Computed values

According to r2SCAN+D4, a neutral missing N atom (VN) in ordered Hg$_{0.5}$Zn$_{0.5}$C$_{2}$N$_{2}$S$_{2}$ (No. 1) (28-atom cell) has a M$_{tot}$ per cell of 1 μB and a largest on-site spin moment of 0.282 μB.
According to GGA-PBEsol, IrCoPtAl (No. 99) has a DOS within ~0.4 eV of E$_{F}$ of 0.824 states/eV per atom, a spin polarization ratio near the Fermi energy of -43.40 % and a largest on-site spin moment of 1.898 μB.